Calculations on rhombohedral ordered Ga0.5Al1.5O3 [R3] with r²SCAN yield a density of 4.67 g/cm³, an energy above competing phases of 10 meV/atom and a cohesive energy of 6.06 eV/atom.